DFT results

When a neutral native titanium interstitial (Ti$_{\mathrm{i}}$) in Ba$_{2}$TiTaO$_{6}$ in P4/mmm (30-atom supercell, referenced to the pure elements) is calculated with GGA-PBE (remark: doubtful), the formation energy is 5.32 eV. When neutral magnesium on the germanium site (Mg$_{\mathrm{Ge}}$) in Mg$_{2}$GeSiO$_{6}$ in R3 (40-atom supercell, referenced to the pure elements) is calculated with GGA-PBEsol, the formation energy is 2.72 eV. When a neutral native oxygen interstitial (O$_{\mathrm{i}}$) in quartz (silica) in P3$_{2}$21 (O-rich limit, 27-atom supercell) is calculated with GGA-PBEsol, the formation energy is 1.98 eV. We ran WC on a neutral gold monovacancy (V$_{\mathrm{Au}}$) in AuZn in P6$_{3}$/mmc (Au-rich limit, 32-atom supercell) (remark: doubtful: it includes the strain energy of another functional's geometry) and found that its formation energy is 1.04 eV. When a neutral N vacancy (next to 4 Ti and 2 Zr) in ZrTi3N4 in Cmmm (32-atom cell, from the pure elements) is calculated with GGA-PBE, the formation energy is 2.65 eV. When a neutral copper interstitial defect in S$_4$VW in P$\bar{6}$m2, No. 187 (24-atom cell, from the pure elements) is calculated with PBE+D3(BJ), the formation energy is -0.01 eV. When a neutral germanium monovacancy (V$_{\mathrm{Ge}}$) (site 1 of 2) in Cr$_{3}$Fe$_{3}$Ge$_{2}$ in P-6m2 (24-atom supercell, referenced to the pure elements) is calculated with MACE-MPA-0 (machine-learned potential), the formation energy is 2.47 eV. We ran DFT-LDA on the neutral hydrogen interstitial (H$_{\mathrm{i}}$) in wurtzite aluminum phosphide (P-rich limit, 36-atom supercell) (remark: doubtful: it includes the strain energy of another functional's geometry) and found that its formation energy is 1.80 eV.